Simulation summary

Crystal  System  Theory  Remark  Result
a-In–Ga–Zn–O with cation ratio In:Ga:Zn = 5:1:6  O atom (bonded to 3 In and 1 Zn; 3.20 Å from the defect) at an O vacancy holding one H (charge +1; as H on metal; the missing O was bonded to 4 Zn; nearest metals Zn at 1.9 Å, Zn at 1.9 Å, Zn at 1.9 Å, Zn at 2.2 Å and Ga at 3.4 Å)  HSE06 on r2SCAN geometries  such values missed their lab check; a learned potential made the glass; the sign means little, as η is near 1  nuclear quadrupole coupling constant C_Q of ¹⁷O -1.96 MHz
Ga2O3 in the amorphous phase  O atom (bonded to 3 Ga; 3.05 Å from the defect) at an O vacancy (charge +2; the missing O was bonded to 3 Ga; nearest metals Ga at 2.4 Å, Ga at 2.5 Å, Ga at 2.7 Å, Ga at 3.1 Å and Ga at 3.7 Å)  LAK on r2SCAN geometries  such values missed their lab check; a learned potential made the glass; includes a lasting rearrangement of the glass  nuclear quadrupole coupling constant C_Q of ¹⁷O 5.49 MHz
a-In–Ga–Zn–O with cation ratio In:Ga:Zn = 2:1:3  O atom (bonded to 1 In, 1 Ga and 1 Zn; 3.61 Å from the defect) at an O vacancy with two H 3.6 and 3.9 Å away (charge +2; as one H on metal and a hydroxyl; the missing O was bonded to 1 In and 3 Zn; the metals nearest to the vacant site are Zn at 1.7 Å, Zn at 2.2 Å, Zn at 2.2 Å, In at 2.5 Å and Zn at 3.0 Å)  LAK on r2SCAN geometries  such values missed their lab check; a learned potential made the glass  nuclear quadrupole coupling constant C_Q of ¹⁷O 4.00 MHz
amorphous In-Ga oxide (In:Ga = 1:1)  O atom (of a hydroxyl; neighbours Ga at 1.87 Å (which has 4 O), In at 2.16 Å (5 O); H at 0.996 Å; 1.0 Å from the defect) at interstitial H (charge +1; as a hydroxyl; nearest metals Ga at 2.3 Å, Ga at 2.5 Å, In at 2.7 Å, In at 2.8 Å and Ga at 3.3 Å)  HSE06 on r2SCAN geometries  such values missed their lab check; a learned potential made the glass; includes a lasting rearrangement of the glass  nuclear quadrupole coupling constant C_Q of ¹⁷O 6.41 MHz; quadrupolar asymmetry parameter ηQ 0.27
amorphous In-Ga-O with In:Ga = 1:5  O atom (bonded to 1 In and 3 Ga; to 1 In and 2 Ga without the defect; 2.65 Å from the defect) at interstitial H (charge -1; as a hydroxyl; nearest metals Ga at 2.6 Å, Ga at 2.7 Å, Ga at 2.8 Å, Ga at 2.9 Å and Ga at 3.0 Å)  r²SCAN  such values missed their lab check; a learned potential made the glass; metals trap two of the electrons, and in HSE06 such forms are almost never as stable as charge +1; includes a lasting rearrangement of the glass  nuclear quadrupole coupling constant C_Q of ¹⁷O 3.51 MHz; quadrupolar asymmetry parameter ηQ 0.89
amorphous In-Ga-O with In:Ga = 3:1  O atom (bonded to 1 In and 2 Ga at 1.88 to 2.23 Å), non-defective cell, melt-quench realization 5  r2SCAN with semicore states  such values missed their lab check; a learned potential made the glass  nuclear quadrupole coupling constant C_Q of ¹⁷O 4.60 MHz
a-In–Ga–Zn–O with cation ratio In:Ga:Zn = 3:2:1  O atom (bonded to 2 In and 1 Ga; 2.86 Å from the defect) at an O vacancy holding one H (charge +1; as H on metal; the missing O was bonded to 1 In, 1 Ga and 1 Zn; nearest metals Ga at 1.8 Å, Zn at 1.9 Å, In at 2.3 Å, Ga at 3.2 Å and Ga at 3.5 Å)  r²SCAN  such values missed their lab check; a learned potential made the glass  nuclear quadrupole coupling constant C_Q of ¹⁷O 4.79 MHz; quadrupolar asymmetry parameter ηQ 0.51
amorphous In-Zn-O with In:Zn = 2:1  O atom (bonded to 3 In and 1 Zn at 2.11 to 2.27 Å), non-defective cell, melt-quench realization 5  r2SCAN with semicore states  such values missed their lab check; a learned potential made the glass  nuclear quadrupole coupling constant C_Q of ¹⁷O 3.37 MHz